DFT results

BiSb3Se6 (space group P21/m) by r2SCAN+rVV10 => volume 28 Å³/atom
Ag2CdSiS4 (space group Pc) by r2SCAN+rVV10 => volume 22 Å³/atom
Ba3Sn2O7 (space group I4/mmm) by HSE => volume 15 Å³/atom
Ni3Cd2O8 (space group #12) by r2SCAN+U => volume 11 Å³/atom